DFT results

Cd4HgTe5 (Cm); PBEsol; transverse elastic wave velocity in the polycrystal 1.505 km s⁻¹; Debye temperature derived from elastic moduli 155.1 K
ordered Hf₄In₀.₅Ga₀.₅C₂Te (Imm2); MACE-MPA-0 (machine-learned potential); transverse elastic wave velocity in the polycrystal 2.738 km s⁻¹; Debye temperature derived from elastic moduli 350.4 K
NbV₃O₁₀ (Pm); rVV10; transverse elastic wave velocity in the polycrystal 3.320 km s⁻¹; Debye temperature derived from elastic moduli 470.0 K
ordered ScNbFeSi₀.₅Ge₁.₅ (Cm); MACE-MPA-0 (machine-learned potential); transverse elastic wave velocity in the polycrystal 3.196 km s⁻¹; Debye temperature derived from elastic moduli 421.0 K
ZnGa₂S₂TeSe (P1); PET-OMat-S (machine-learned potential); transverse elastic wave velocity in the polycrystal 2.311 km s⁻¹; Debye temperature derived from elastic moduli 260.8 K
MnCoFe₂Pd₆Ni₆ (I4mm); PET-OMat-S (machine-learned potential); transverse elastic wave velocity in the polycrystal 2.742 km s⁻¹; Debye temperature derived from elastic moduli 386.8 K
Mg2Hg2Te3Se (Pm); PET-OMAD-S (machine-learned potential); transverse elastic wave velocity in the polycrystal 1.319 km s⁻¹; Debye temperature derived from elastic moduli 139.5 K
V₃Se₃S (Cm); MACE-MPA-0 (machine-learned potential) (remark: doubtful: it relaxed to a cell whose proportions differ from the given one's by over 8%); transverse elastic wave velocity in the polycrystal 2.945 km s⁻¹; Debye temperature derived from elastic moduli 371.7 K